DFT results

Compound, Space group, Case, Method, Remark, Result
monoclinic Sr2Ag(AsO4)2, C2/m, "(001) surface, O-terminated, with O and Sr beneath", r2SCAN, -, magnetization integrated within the sphere around each topmost Ag atom 0.45 Bohr magnetons
Ca2Ge3O8, C2/m, "O vacancy, site 8j at 0.1 0.22 0.89", DD-RSH-CAM, further charges may be stable, (2+/0) CTL above the VBM 4.29 eV; (2+/0) CTL below the CBM 2.57 eV
C22H24CuN4O4, P-1, "(010) surface, ending in H (out of C2H) over CH2, 2 C (out of C2H) and H, from the bulk band edges", r2SCAN+rVV10, -, VBM depth below vacuum 5.2 eV
Mn2GeO4, Pbam, "(111) surface, ending in 2 O over MnO, from the bulk band edges", r2SCAN+U, -, VBM depth below vacuum 4.6 eV
tetragonal Ba2HfO4, I4/mmm, "(100) surface, Ba2HfO4-terminated, with Ba2HfO4 beneath", r2SCAN, -, displacement of surface hafnium atoms away from the middle of the slab -0.14 Å; displacement of surface barium atoms away from the middle of the slab -0.13 Å
bixbyite Y2O3, -, "Al_i diffusion, 1+ charge state", RPA+ on HSE06's orbitals, this method missed its lab check, three-dimensional diffusion barrier 0.83 eV
rhombohedral PtTe, R-3m, Sn in dilute solid solution, r2SCAN+rVV10, it replaces Te; with a chemical potential of -0.73 eV for the replaced atom, solution enthalpy referenced to the pure solute element -0.51 eV
C15b LaMgNi4, -, "neutral missing La atom, μ_La at the La-rich limit", r2SCAN, ends as Mg on La's site beside a vacancy of Mg, E_f 1.7 eV
monoclinic LaGaTiO5, C2/c, "(110) surface, O-terminated, with LaGaO beneath, from the bulk band edges", HSE06, -, VBM depth below vacuum 7.7 eV
monoclinic CaWF5, C2/c, "(11-1) surface, terminated by a half-occupied layer of W, with 2 F beneath, from the bulk band edges", r2SCAN+U, -, conduction band minimum below the vacuum level 2.2 eV
CeSnAsN, R-3m, -, r2SCAN+rVV10, -, exfoliation energy (E_exf) 30.6 meV/Å²; E_exf 52 meV/atom; exfoliation energy for a more favorable stacking order 39.8 meV/Å²
trigonal Mg2ZnP2, P3m1, H interstitial, r2SCAN with HSE06 band edges, -, (+/-) CTL above the VBM 1.10 eV; (+/-) CTL below the CBM 0.55 eV
orthorhombic Pd3Te2, Cmcm, "neutral missing Pd atom, at (0, 0.34, 0.57), Wyckoff 8f, μ_Pd at the Pd-rich limit", r2SCAN, -, E_f 0.4 eV
orthorhombic ZnPt3O6, Cmmm, "O-site F, Wyckoff 4j, x = 0, y = 0.15, z = 0.5", r2SCAN with HSE06 band edges, further charges may be stable, "ZPL of the conduction-band-to-defect transition (initial charge state +1) 0.66 eV; relaxation energy for electron capture in charge state +1 0.30 eV; average phonon energy for electron capture in charge state +1 26 meV; lower bound on the Huang–Rhys factor S for electron capture in charge state +1 11.7; classical barrier for nonradiative electron capture in the +1 charge state 0.11 eV; free-to-bound emission peak (radiative electron capture, initial q = +1) 0.36 eV"
monoclinic NiVTe4, P2/m, -, r2SCAN+rVV10, -, absolute local spin moment on V including SOC 1.82 Bohr magnetons
orthorhombic perovskite BiInO3, Pna2_1, H interstitial, r2SCAN with HSE06 band edges, -, (+/-) CTL above the VBM 3.05 eV; (+/-) CTL below the CBM 1.13 eV
orthorhombic TiRu7O16, Immm, "neutral missing Ru atom, Ru-rich chemical potentials, position 4j, (x, y, z) = (0.5, 0, 0.37)", r2SCAN, -, E_f 3.3 eV
rhombohedral GaRhF6, R-3, "(10-14) surface, terminated by 2 F, with GaRhF2 beneath, from the bulk band edges", HSE06, -, VBM depth below vacuum 10.0 eV
cubic Sc3AlO, Pm-3m, "(111) surface, terminated by a half-occupied layer of O, with Sc3Al beneath", r2SCAN, -, electron work function 4.0 eV
ScAl3C3, P63/mmc, "Al on Sc's site, in the growth that favours it most", r2SCAN with HSE06 band edges, -, formation energy E_f of the defect with charge 0 for a Fermi level at the top of the valence band 0.86 eV
MgCdSn2P4, I-4, "(001) surface, ending in half a plane of CdSn over 2 P, from the bulk band edges", r2SCAN+rVV10, -, conduction band minimum below the vacuum level 3.3 eV
orthorhombic Cs2ZnBr4, Pnma, "(001) surface, Cs-terminated, with 2 Br beneath", r2SCAN+rVV10, -, displacement of surface cesium atoms away from the middle of the slab 0.03 Å
orthorhombic GdTiO3, -, "neutral missing Gd atom, μ_Gd at the Gd-rich limit", r2SCAN+U, -, E_f 4.1 eV
BeGeAs2, I-42d, "(110) surface, ending in As over BeGe", r2SCAN, -, surface energy γ 0.9 J/m2
tetragonal Ta4WMn, P4/mmm, "(100) surface, Ta2W-terminated, with Ta2Mn beneath", r2SCAN, -, electron work function 4.0 eV
cubic ZnTe, -, "Fe interstitial, at the allowed chemical potentials that minimize its formation energy", r2SCAN+rVV10 with HSE06 band edges, -, formation energy (EF = Eg/2) 2.48 eV
MgAl2SiN4, I-42m, Al vacancy, r2SCAN with HSE06 band edges, -, no. of unpaired e⁻ (charge -2) 1; no. of unpaired e⁻ (charge -3) 0.00
rhombohedral ordered Sr0.5Ca0.5Te0.5Se0.5, R3m, Sr-site La, HSE06, -, (+/0) CTL above the VBM 2.37 eV; (+/0) CTL below the CBM 0.04 eV
β-Ga2O3, C2/m, O-site S neighboring a missing O atom, HSE06, S_O–v_O(+6) may not be converged; the host may rearrange around S_O–v_O(+6), net spin moment at charge +6 0 Bohr magnetons
MgBeS2, I-42d, "Al on Mg's site, in the growth that favours it most", r2SCAN with HSE06 band edges, further charges may be stable, formation energy E_f of the defect with charge +1 for a Fermi level at the top of the valence band -2.57 eV; formation energy E_f of the defect with charge -1 for a Fermi level at the top of the valence band 5.88 eV
trigonal BaTiV2O8, P-3m1, "(0001) surface, terminated by a half-occupied layer of Ba, with O beneath, from the bulk band edges", r2SCAN, -, conduction band minimum below the vacuum level 3.0 eV
chalcopyrite CuBSe2, I-42d, "neutral missing Cu atom, μ_Cu at the Cu-rich limit", r2SCAN, -, unrelaxed defect formation energy 0.14 eV